Formula  Space group  Method  Formation energy [eV/atom]
Ba2Ag3In  Cm  SG4  -0.26